DFT results

We ran DFT (r2SCAN) on Zr on Al's site near the interface of amorphous ZrO2 on amorphous Al2O3 (0.8 Å into the amorphous Al2O3 from interface 1, at a site bonded to 5 O) (remark: one site in one model; shallow levels aren't counted; includes a wider rearrangement of the stack) and found that its stable charge with the Fermi level at the VBM of amorphous ZrO2 is 1 e and its stable charge with the Fermi level at the CBM of amorphous ZrO2 is -1 e.